Simulation summary

Crystal & Space group & Case & Method & Remark & Result \\
\hline
gas-phase dissociation PtMe3(NH2) → PtMe3 + NH2 & - & - & CCSD(T)//ωB97X-D3(BJ) & not checked against measurements & BDE at 0 K 2.66 eV \\
gaseous Te(iPr) & - & name: isopropyltellurium & G0W0@ωB97X-D3(BJ)//ωB97X-D3(BJ) & not checked against measurements; a structure keeps a stray imaginary mode & BE of occupied level 1 (levels counted from the highest, degeneracies grouped) 7.8 eV; BE of occupied level 2 (levels counted from the highest, degeneracies grouped) 8.2 eV; BE of occupied level 3 (levels counted from the highest, degeneracies grouped) 9.2 eV; BE of occupied level 4 (levels counted from the highest, degeneracies grouped) 10.2 eV; BE of occupied level 5 (levels counted from the highest, degeneracies grouped) 10.4 eV; BE of occupied level 6 (levels counted from the highest, degeneracies grouped) 12.7 eV \\
gas-phase conversion of Al(CH$_{3}$O)$_{2}$F to Al(CH$_{3}$O)$_{3}$ via protonolysis by CH$_{3}$OH with release of HF & - & - & collision-limit rate theory on CCSD(T)//ωB97X-D3(BJ) & the same calculation in ωB97M-V missed its lab check on rates; no saddle was found, and the real rate may be far lower & upper bound on log10(k$_{∞}$/cm³ molecule⁻¹ s⁻¹) at 100 °C -17.4; upper bound on log10(k$_{∞}$/cm³ molecule⁻¹ s⁻¹) at 200 °C -16.0; upper bound on log10(k$_{∞}$/cm³ molecule⁻¹ s⁻¹) at 300 °C -15.1; upper bound on log10(k$_{∞}$/cm³ molecule⁻¹ s⁻¹) at 400 °C -14.5 \\
hydroxylated α-cristobalite SiO$_{2}$(101) (4.9 OH/nm², single silanols) & - & etch step (*O)3SiF + H2O(g) → (*O)2SiF(OH) + *OH (H2O breaking the Si-O back bond; biaxially strained by -2%), 1.57 nm² cell & r2SCAN+rVV10 & this method missed its lab check on barriers; a higher saddle may lie on the way & E(TS) − E(adsorbed reactants) 1.77 eV; E$_{TS}$ (relative to separated reactants) 1.06 eV; E$_{a}$,rev 1.14 eV \\
sapphire (Al$_{2}$O$_{3}$) & - & Mg–vacancy complex (MgAl–VAl), in its lowest form at each charge & r2SCAN meta-GGA & the spin is unsure; not checked against measurements & ΔV$_{rel}$ (q = -1, E$_{F}$ = E$_{V}$) 6.0 Å3; relaxation volume (charge state -1, electron reservoir at the CBM) -2.0 Å3 \\
wurtzite AlN & No. 186 & Hf–Y complex (HfAl–YAl), charge 0, spin 1/2, about C1 symmetry, nucleus: Al with 4 N at 1.86 to 1.90 Å, 3.14 Å from the atom with the most spin & r2SCAN on HSE06 geometries & - & quadrupole coupling constant C$_{Q}$(²⁷Al) -3.48 MHz; net spin within the atom's Voronoi cell 0.005 electrons \\
reactant complex of the gas-phase protolysis Ni(Me-amd)2 + HCOOH → Ni(Me-amd)(HCOO) + HMe-amd & - & singlet; HMe-amd: N,N'-dimethylacetamidine, Me-amd: N,N'-dimethylacetamidinate & r2SCAN-D4//ωB97X-D3(BJ) & not checked against measurements & enthalpy relative to the separated reactants at 298 K -58.7 kJ/mol \\
bixbyite In$_{2}$O$_{3}$ & No. 206 & Mg–Sn complex (MgIn–SnIn), charge +1, spin 1/2, on the In site with 6 O at a mean 2.18 Å and the In site with 6 O at a mean 2.19 Å, about C1 symmetry, nucleus: In with 5 O at 2.09 to 2.19 Å, 2.6 Å from the atom with the most spin & HSE06 hybrid DFT & the isotropic part lacks core polarization & ¹¹⁵In hyperfine A-tensor eigenvalue with the smallest absolute value -183 MHz; A(¹¹⁵In) principal value (second largest in magnitude) -185 MHz; largest-magnitude principal component of the indium-115 hyperfine interaction -187 MHz \\